* Al2 Se1 Te1, sheet, bilayer, one layer rotated by 180°, Se directly above Te: PET-OMat-S+D3(BJ) (machine-learned potential) binding energy of the two layers 0.185 J/m²
* PbI2 (lead iodide), sheet, bilayer, 0° twist, I atop I: LDA binding energy of the two layers 0.063 J/m²
* InS (indium sulfide), sheet, bilayer, one layer rotated by 180°, S at the hollow site: rVV10 binding energy of the two layers 0.319 J/m²
* Bi2 Se1 Te2, sheet, bilayer, 0° twist, Te atop Te: PBE+D3(BJ) binding energy of the two layers 0.432 J/m²
* Bi2 S1 Se2, sheet, parallel bilayer, Se-on-S stacking: PBE+D3(BJ) binding energy of the two layers 0.388 J/m²
* Se1 Te2 Y2, sheet, bilayer, one layer rotated by 180°, Te directly above Te: revPBE+D3(BJ)-ATM binding energy of the two layers 0.349 J/m²
* MoS2 (molybdenum sulfide), sheet, bilayer, one layer rotated by 180°, S directly above S: PET-OMAD-S+D3(BJ) (machine-learned potential) binding energy of the two layers 0.593 J/m²
* Ga2 S1 Se1, sheet, parallel bilayer, S-on-Se stacking: PBE+D3(BJ) binding energy of the two layers 0.196 J/m²
* B1 Sb1, sheet, bilayer, 0° twist, Sb atop Sb: LDA binding energy of the two layers 0.069 J/m²
* S1 Se1 W1, sheet, parallel bilayer, S-on-W stacking: SevenNet-0+D3(BJ) (machine-learned potential) binding energy of the two layers 0.552 J/m²
* WSeTe, sheet, two layers, parallel, Se over W: PBE+D3(BJ) binding energy of the two layers 0.587 J/m²
* Mo1 S1 Te1, sheet, parallel bilayer, Te-on-Mo stacking: CHGNet 0.3.0+D3(BJ) (machine-learned potential) binding energy of the two layers 0.658 J/m²